Simulation summary

NiRuSi3W in R3m by DFT-PBEsol → calculated band gap 0.15 eV